First-principles data

Q: What does LDA give for Cd₃Bi₂S₂Cl₈ (C2/m, monoclinic)?
A: The calculated Eg^dir is 2.323 eV.